DFT results

| compound | symmetry | method | mass per unit volume [g/cm^3] | formation energy ΔE_cp relative to the most competing phases [meV/atom] | cohesive energy E_c [eV/atom] | DOS(E_F) [per eV per atom] |
|---|---|---|---|---|---|---|
| Nb2Mo7C6O2N2 | P63/mmc, #194 | r²SCAN | 8.07 | 66 | 6.66 | 0.26 |